r2SCAN on r2SCAN+rVV10 geometries run on dried amorphous SiO2, with strained, exposed Si and 1.4 free OH per nm², reacted BuPO3H2 (split into C4H10O3P (on Si) and H (on O)), coverage 0.69 per nm² (remark: one small patch, and a learned potential made the glass; the surface is metastable, as it has a lower form; other products may be lower) finished: vacuum level with the adsorbate relative to that of the adsorbate-free surface = -0.52 eV
r2SCAN-D4//ωB97X-D3(BJ) run on gas-phase ion-pair formation e⁻ + HfI(NMe2)2 → HfI(NMe2)⁺ + NMe2⁻ + e⁻ (remark: not checked against measurements) finished: 0 K thermochemical threshold energy = 9.90 eV
TASK on r2SCAN geometries run on 3C polytype of SiC (F-43m) in which phosphorus substitutes for 1.56% of the carbon atoms (7.6×10²⁰ dopants per cm³), non-SOC calculation, ordered array of neutral impurities, host at its undoped r2SCAN lattice constants (remark: the same calculation in HSE06 missed its lab check) finished: calculated Eg(charged) − Eg(neutral) for the undoped host with as many extra electrons in jellium = -0.023 eV, electron optical mass in the jellium-doped pure host at equal carrier density = 0.321 m_0, bare plasma energy of the jellium-doped host at the same electron density = 1.80 eV
PBEsol + Boltzmann transport with a constant relaxation time run on NiYGe [Pnma], r2SCAN cell and atomic positions, with c > a > b (remark: the same calculation in r2SCAN missed its lab check on Hall coefficients for a constant mean free path) finished: low-field ordinary Hall constant at 295 K for a field applied along the a direction (positive if hole-like) = 6.29 ×10⁻¹⁰ m³/C, normal Hall coefficient at 295 K (low field along b, negative for n-type conduction) = 0.418 ×10⁻¹⁰ m³/C, low-field ordinary Hall coeff. (295 K, B ∥ c, n-type negative) = 3.32 ×10⁻¹⁰ m³/C, 295 K ordinary Hall coeff. (low field, avg. over directions, − for electrons, + for holes) = 3.34 ×10⁻¹⁰ m³/C
r2SCAN+rVV10 run on OH-containing amorphous SiO₂ (OH/Si molar ratio 1/6, cell composition Si₃₆O₇₅H₆), reaction Si-OH + H2O → Si-OH + H2O of one molecule with one Si-OH bond, at one 1.61 Å bond picked as typical, with the attacked Si bonded to 4 O, and the leaving O to 1 H and 1 Si at an angle of 127° to the bond, in the product (remark: the glass is a bond-switching model) finished: distance of the molecule's oxygen atom from the attacked silicon atom = 1.61 Å
LAK on r2SCAN geometries run on amorphous In-Zn oxide (In:Zn = 1:2), In atom (bonded to 5 O and 1 H; to 6 O without the defect; 2.16 Å from the defect) at an O vacancy holding one H (charge -1; as H on metal; the missing O was bonded to 4 In; nearest metals In at 1.9 Å, In at 2.2 Å, In at 2.3 Å, In at 2.7 Å and Zn at 2.9 Å) (remark: such values missed their lab check, which had only other elements; a learned potential made the glass; it may ionize in a larger cell; metals trap two of the electrons, and in HSE06 such forms are almost never as stable as charge +1) finished: ¹¹⁵In C_Q = 216 MHz
r2SCAN run on a-InGaZnO₄ at a low density of 5.53 g/cm³, O atom (bonded to 2 Ga and 1 Zn; 2.80 Å from the defect) at an O vacancy holding one H (charge -1; as H on metal; the missing O was bonded to 3 In and 1 Ga; nearest metals Ga at 2.0 Å, In at 2.2 Å, In at 2.3 Å, In at 2.7 Å and In at 3.0 Å) (remark: not checked against measurements; a learned potential made the glass; metals trap two of the electrons, and in HSE06 such forms are almost never as stable as charge +1; without the cell's charged background, about 0.2 eV higher per unit of positive charge; with the core hole its sign may differ) finished: initial-state contribution to the O 1s binding energy shift from the average over O atoms in the defect-free film = 0.28 eV, defect-induced initial-state shift in the O 1s binding energy of the same atom = 0.12 eV
optB88-vdW//rev-vdW-DF2 run on NiCl on Al/Ni-terminated NiAl(110) with 7.5 preadsorbed AlCl per nm², A = 0.94 nm² (remark: the same calculation in rev-vdW-DF2 missed its lab check on clean surfaces; the layer rearranges into a higher form than its reference, and a lower one may exist) finished: energy of formation from Ni(s), HCl(g) and H₂(g) = 0.04 eV, adsorption energy difference from the bare surface (positive if weaker) = 0.63 eV
PBEsol + non-self-consistent spin-orbit coupling on rescaled r2SCAN geometries run on tantalum phosphide [I4₁md], freestanding (001) thin film (t = 1.71 nm), 12 atomic layers thick, inequivalent surfaces, Ta termination on top, in-plane current along the less conductive <100> direction at 300 K (remark: not checked against measurements; functionals differ widely on its moments) finished: width-normalized ballistic conductance = 7.91 G₀/nm, ballistic electrical conductance divided by cross-section area = 0.361 ×10¹⁵ S/m², per-area ballistic conductance ratio (G/A)/(G/A)_bulk = 10.1, conductivity relative to bulk at the same constant relaxation time = 7.45
r2SCAN ΔSCF on r2SCAN+rVV10 geometries run on H/Si(100)-(2×1) (1 ML, one H per dimer atom), C atom (in C5H3F6O2; bonded to 3 F and C; one of 2 alike) of reacted hexafluoroacetylacetone (enol) (turned into C5H3F6O2 (with H from the slab, on Si)), coverage = 0.85/nm2 (remark: not checked against measurements; other products may be lower) finished: ΔEB(C 1s) relative to the free Hhfac molecule's C bonded to 3 F and C (non-H neighbours at 1.34, 1.34, 1.34 and 1.52 Å) = -2.10 eV, initial-state part of the C 1s shift (relative to C bonded to 3 F and C in gaseous Hhfac, 1.34, 1.34, 1.34 and 1.52 Å from its heavy neighbours) = -1.07 eV, final-state (screening) part of the C 1s shift (relative to C bonded to 3 F and C in gaseous Hhfac, 1.34, 1.34, 1.34 and 1.52 Å from its heavy neighbours) = -1.03 eV
rev-vdW-DF2 run on an adlayer of MeCp on Si-terminated ZrSi2(021) (axes c < a < b), 1.53 nm² cell finished: Φ(θ = 0.7 nm⁻²) = 4.51 eV, q_Bader per adsorbate (average, 0.7 nm⁻²) = -0.63 e, Φ(θ = 1.3 nm⁻²) = 4.19 eV, q_Bader per adsorbate (average, 1.3 nm⁻²) = -0.65 e, Φ(θ = 2.0 nm⁻²) = 3.85 eV, q_Bader per adsorbate (average, 2.0 nm⁻²) = -0.64 e
optB88-vdW//r2SCAN+rVV10 run on clean Ru(0001) surface, tetrakis(dimethylamido)hafnium adsorbed on a full inhibitor layer of aniline (bound by aniline → C6H6N* + ½ H2; 1.9 per nm²), supercell area of 1.57 nm² (remark: not checked against measurements) finished: adsorption energy for molecular (undissociated) adsorption, negative if favorable = -1.19 eV
DD-RSH-CAM run on 2H-MoSe2 [P63/mmc], Sn on Mo's site finished: shortest Sn–Se separation, defect charge +1 = 2.65 Å, displacement of Sn from the lattice site in charge state +1 = 0.07 Å, shortest Sn–Se separation, defect charge 0 = 2.64 Å, displacement of Sn from the lattice site in charge state 0 = 0.06 Å, shortest Sn–Se separation, defect charge -1 = 2.62 Å, displacement of Sn from the lattice site in charge state -1 = 0.10 Å
optB88-vdW//r2SCAN+rVV10 run on β-Si₃N₄(0001) with 6.0 OH/nm² and 6.0 NH/nm², inhibitor layer of butanal (bound by butanal + H* → C4H9O*), supercell area of 1.50 nm² (remark: r2SCAN+rVV10 missed its lab check on layers' densities and losses; the slab has a lower form; this layer may not form) finished: differential adsorption reaction energy per molecule, 4 → 4.7 molecules/nm² (negative = exothermic) = -0.64 eV, differential adsorption reaction energy per molecule, 4.7 → 5.3 molecules/nm² (negative = exothermic) = -0.77 eV, differential adsorption reaction energy per molecule, 5.3 → 6 molecules/nm² (negative = exothermic) = -0.49 eV, differential adsorption reaction energy per molecule, 6 → 6.7 molecules/nm² (negative = exothermic) = 4.26 eV
r2SCAN+rVV10 run on unsupported 6-cation-layer HfO₂ (001) slab cleaved from the monoclinic P21/c phase, NH₃ uptake: 2 per 26 Å² per face (remark: not checked against measurements; sensitive to the arrangement of H; the k-mesh can miss a band edge) finished: bulk-referenced electron affinity (average of the two surfaces) = 0.00 eV
PBE0-D3(BJ) on r2SCAN+rVV10 geometries run on a-SiOC (9 at.% C, H-free, Si₄₂C₁₀O₆₄ supercell), reaction Si-O + HF → Si-F + H-O of one molecule with one Si-O bond, single typical site: bond length 1.6 Å, Si under attack with 3 O and 1 C neighbors, departing O with 2 Si neighbors and a bond angle of 131° (remark: not checked against measurements; the glass is a bond-switching model) finished: E(pre-reaction complex) − E(empty glass) − E(free molecule) = -0.36 eV
r2SCAN with HSE06 band edges run on ferroelectric LiNbO3 [R3c], W on Nb's site, in the growth that favours it most, with chemical potentials relative to the elements of 0 eV for W and -2.36 eV for Nb (remark: the defect may not keep this charge in a larger cell; not checked against measurements) finished: defect formation energy ΔHD,q (q = -2, EF = EV) = 10.09 eV
transition-state theory with Eckart tunneling on ωB97M-V//ωB97X-D3(BJ) run on gas-phase silylation SiH2Cl2 + SiH2Cl2 → SiH2ClSiHCl2 + HCl (remark: not checked against measurements) finished: log10 k at 100 °C (high-pressure limit, k in cm³ molecule⁻¹ s⁻¹) = -49.2, log10 k at 200 °C (high-pressure limit, k in cm³ molecule⁻¹ s⁻¹) = -41.8, log10 k at 300 °C (high-pressure limit, k in cm³ molecule⁻¹ s⁻¹) = -36.9, log10 k at 400 °C (high-pressure limit, k in cm³ molecule⁻¹ s⁻¹) = -33.5
PBEsol run on interstitial C at the coincidence interface of Si-terminated CoSi2(111) with bcc Ta(110), one solute atom per 1.22 nm², matched at 5:8 surface cells, rotated by 24.7°, Ta strained by 0.5% and -1.5% (remark: the same calculation in r2SCAN missed its lab check; an idealized interface, with no sites tried inside the Ta; the conductor would break within itself first) finished: Rice-Wang ΔW_sep per solute, solute retained on the cleaved Ta surface (< 0 embrittling) = -0.45 eV
binary-encounter-Bethe (BEB) theory on Hartree-Fock orbitals with an ωB97M-V threshold run on gaseous TiCl(NMe2), name: chloro(dimethylamido)titanium (remark: not checked against measurements; Hartree-Fock's electronic state may differ from DFT's) finished: σ_ion (total, electron impact, 50 eV) = 13.8 Å², σ_ion (total, electron impact, 70 eV) = 14.6 Å², σ_ion (total, electron impact, 100 eV) = 14.2 Å², σ_ion (total, electron impact, 200 eV) = 11.3 Å², σ_ion (total, electron impact, 500 eV) = 6.70 Å², σ_ion (total, electron impact, 1000 eV) = 4.07 Å²
ωB97M(2)//PBE0-D3(BJ) run on gas-phase reaction ZnEt2(C2H4) → ZnEt2 + C2H4 (remark: not checked against measurements; a ligand is only loosely held) finished: DH_298 (bond dissociation enthalpy) = 12.1 kJ mol⁻¹
a collision-limit estimate on PBE0-D3(BJ) with Lindemann falloff run on gas-phase reaction cyclo[C(CH3)CH2CH2CHCHCH] → cyclo[C(CH3)CH2CHCHCHCH] + H (remark: not checked against measurements) finished: decadic logarithm of the maximum rate coefficient in s⁻¹ at 300 °C in 100 Pa of N₂ = -10.1
r2SCAN with semicore states run on a-In-Ga-O (cation ratio In:Ga = 2:1), In atom (bonded to 4 O at 2.07 to 2.12 Å), defect-free, melt-quenched sample 2 (remark: such values missed their lab check, which had only other elements; a learned potential made the glass; the sign means little, as η is near 1) finished: ¹¹⁵In C_Q = -203 MHz
B2GP-PLYP-D3(BJ)//ωB97X-D3(BJ) run on gas-phase dissociation AlCl3(py) → AlCl2(py) + Cl, py: pyridine (remark: not checked against measurements) finished: bond cleavage energy at 0 K = 5.33 eV
r2SCAN on r2SCAN+rVV10 geometries run on organosilicate glass (SiCOH) with CH3/Si = 1 (Si₂₂C₂₂O₃₃H₆₆ model), reaction Si-O + H2O → Si-OH + H-O of one molecule with one Si-O bond, single typical site: bond length 1.62 Å, Si under attack with 3 O and 1 C neighbors, departing O with 2 Si neighbors and a bond angle of 168° (remark: barely checked against measurements; the glass is a bond-switching model; probably about 0.2 eV too low, to judge by coupled cluster on molecules) finished: energy of the transition state with respect to the separated reactants (free molecule and glass) = 1.37 eV, activation barrier ΔE‡ referenced to the molecule's most stable precursor state at the bond = 1.47 eV
optB88-vdW//rev-vdW-DF2 run on Mo(CO)₆* on CO-precovered Mo(110), 9.1 CO nm⁻², A = 1.75 nm² (remark: the same calculation in rev-vdW-DF2 missed its lab check on clean surfaces) finished: adsorption energy E_ads (negative = bound) = -2.40 eV, adsorption energy difference from the bare surface (positive if weaker) = 2.00 eV
ωB97M-V//ωB97X-D3(BJ) run on Mo(CO)₄(PF₃)(g) dissociating to Mo(CO)₄(g) and PF₃(g) (remark: not checked against measurements) finished: bond cleavage energy at 0 K = 1.48 eV
CCSD(T)//PBE0-D3(BJ) run on gas-phase reaction ZnCl2(SMe2) → ZnCl2 + Me2S (remark: not checked against measurements) finished: DH_298 (bond dissociation enthalpy) = 73.9 kJ mol⁻¹
ωB97M-V//ωB97X-D3(BJ) run on the gas-phase dissociation TeO → Te + O (remark: not checked against measurements) finished: bond cleavage energy at 0 K = 3.57 eV
r2SCAN+rVV10 run on polar orthorhombic (Pca21) Hf0.5Zr0.5O2 with Ca on 3.12% of the cation sites and compensating vacancies on 1.56% of the O sites, (111) film at 0% biaxial strain, one quasi-random Zr16Hf15CaO63 cell finished: crystal volume per cation-sublattice site = 33.69 Å3, mean anion polar displacement (fluorite reference) = 0.274 Å, average in-plane stress (positive = tensile, negative = compressive) = 0.2 GPa
LAK on r2SCAN geometries run on amorphous InGaZnO_x (In/Ga/Zn molar ratio 2/1/2), Ga atom (bonded to 4 O at 1.84 to 1.88 Å), defect-free, melt-quenched sample 4 (remark: such values missed their lab check; a learned potential made the glass) finished: ⁷¹Ga quadrupolar coupling constant C_Q = 24.1 MHz
r2SCAN run on wurtzite GaN [P63mc], Ge on Ga's site, charge +1 finished: radial distance R of the 4 nearest N atoms from Ge = 1.89 Å, Ge–N bond-stretching force constant (4 nearest N neighbours) = 11.8 eV/Å²